DFT results

| Formula | Space group | System | Functional | Remark | ¹⁷O principal hyperfine coupling constant (smallest in magnitude) [MHz] | ¹⁷O A-tensor eigenvalue of intermediate magnitude [MHz] | Largest-magnitude principal value of the ¹⁷O hyperfine tensor [MHz] | Core correction A1c to the ¹⁷O Fermi-contact hyperfine coupling [MHz] |
|---|---|---|---|---|---|---|---|---|
| alpha-Al2O3 | R-3c | Tc on Al's site, charge +2, spin 1, about C1 symmetry, nucleus: O with 1 Tc at 1.85 Å and 3 Al at 1.90 to 2.12 Å, 1.85 Å from the atom with the most spin | HSE | - | 4.46 | 9.35 | -14.4 | 2.56 |
| baddeleyite-type HfO₂ | - | S–Ta defect pair (S_O–Ta_Hf), charge 0, spin 1/2, on the O site with 3 Hf at a mean 2.08 Å, about C1 symmetry, nucleus: O with 1 Ta at 2.11 Å and 3 Hf at 2.15 to 2.24 Å, 2.11 Å from the atom with the most spin | HSE | - | 2.37 | 2.69 | -6.63 | 0.97 |
| hexagonal La₂O₃ | - | Ge–H defect pair (Ge_La–Hᵢ), charge +1, spin 1/2, about Cs symmetry, nucleus: O with 1 Ge at 1.93 Å and 3 La at 2.53 to 2.58 Å, 1.93 Å from the atom with the most spin, mean of 2 alike | HSE | this charge is never the stable one | -85.6 | -86.0 | -151 | 17.1 |
| zincite (ZnO) | - | Ag–N defect pair (Ag_Zn–N_O), charge +1, spin 1/2, about Cs symmetry, nucleus: O with 4 Zn at 1.93 to 2.03 Å, 4.8 Å from the atom with the most spin | HSE | this charge is never the stable one; the ground state is unsure | 7.06 | 7.12 | 20.0 | -3.67 |
| alpha-quartz GeO₂ | - | Y replacing Ge, charge +2, spin 3/2, about C1 symmetry, nucleus: O with 2 Ge at 1.75 to 1.76 Å, 5.41 Å from the atom with the most spin | HSE | a lower, rearranged state exists; a state with opposed spins is lower; the ground state is unsure | -3.29 | -3.36 | -7.75 | 1.05 |
| ordered Hf₀.₅Zr₀.₅O₂ | Pc, no. 7 | Au replacing Hf, polar orthorhombic phase, Hf and Zr in alternate (001) planes, charge 0, spin 1/2, about C1 symmetry, nucleus: O with 2 Zr at 2.07 to 2.16 Å and 1 Hf at 2.12 Å, 4.45 Å from the atom with the most spin | HSE | - | -9.92 | -9.96 | -31.8 | 5.89 |
| β-Ga₂O₃ | - | Ca–vacancy defect pair (Ca_Ga–Va_O), charge 0, spin 1/2, on the O site with 3 Ga at a mean 1.91 Å and the Ga site with 6 O at a mean 2.00 Å, about C1 symmetry, nucleus: O with 3 Ga at 1.86 to 1.92 Å, 3.5 Å from the atom with the most spin | HSE | this charge is never the stable one | -15.1 | -15.2 | -21.3 | 1.19 |
| tetragonal Hf1 O4 Si1 | I4₁/amd, no. 141 | B–Si defect pair (B_Si–Si_Hf), charge 0, spin 1/2, about C1 symmetry, nucleus: O with 1 Si at 1.68 Å and 1 Hf at 2.49 Å, with the most spin | HSE | a lower, rearranged state exists | 54.3 | 57.1 | -289 | 98.0 |
| cubic Y₂O₃ | - | Si–vacancy defect pair (Si_Y–Va_Y), charge -1, spin 1/2, on the Y site with 6 O at a mean 2.28 Å and the Y site with 6 O at a mean 2.28 Å, about C1 symmetry, nucleus: O with 4 Y at 2.21 to 2.33 Å, 2.78 Å from the atom with the most spin | HSE | this charge is never the stable one | -3.77 | -3.82 | -24.6 | 5.66 |
| tetragonal rutile SnO₂ | - | Cr replacing Sn, charge +2, spin 1, about C2v symmetry, nucleus: O with 1 Cr at 1.67 Å and 2 Sn at 2.24 Å, 1.67 Å from the atom with the most spin | HSE | - | 2.82 | 3.76 | 10.9 | -7.85 |
| monoclinic indium gallium zinc oxide InGaZnO₄ | P2/m, no. 10 | vacant O site, Ga and Zn ordered in rows, charge +1, spin 1/2, on the O site with 3 In and 1 Zn at a mean 2.12 Å, about Cs symmetry, nucleus: O with 2 Ga at 1.90 Å and 1 Zn at 1.94 Å, 3.21 Å from the atom with the most spin | HSE | this charge is never the stable one | -21.5 | -21.6 | -31.0 | 2.08 |
| ZrSiO4 | I41/amd | N on O's site next to P on Si's site, charge -1, spin 1/2, about C1 symmetry, nucleus: O with 1 Si at 1.61 Å and 2 Zr at 2.19 to 2.20 Å, 2.2 Å from the atom with the most spin | HSE | this charge is never the stable one | 3.18 | 8.01 | 8.45 | 0.46 |
| quartz (SiO₂) | P3₂21, no. 154 | Ga–Na defect pair (Ga_Si–Naᵢ), charge +1, spin 1/2, about C1 symmetry, nucleus: O with 2 Si at 1.59 to 1.62 Å, 2.61 Å from the atom with the most spin | HSE | HSE06, which gave the structure, may spread the hole too far | 4.02 | 4.32 | -10.8 | 3.91 |